Crystal  Symmetry  Case  Functional  Energy relative to the unstrained cell [meV/atom]  Mean in-plane stress, positive in tension [GPa]
α-Sn  Fd-3m  +1.2% biaxial strain in the (111) plane  GFN1-xTB (tight binding)  3.114  1.219
cubic CdSe  F-43m  +2.4% biaxial strain in the (001) plane  PBE+D3(BJ)  3.632  0.835
fcc Ca  Fm-3m  -4.5% biaxial strain in the (001) plane  MEAM (force field)  12.89  -1.175
MgZnSe2  P3m1  +2% biaxial strain in the (0001) plane, other dimensions held  PET-MAD-S 1.6+D3(BJ) (machine-learned potential)  7.301  2.322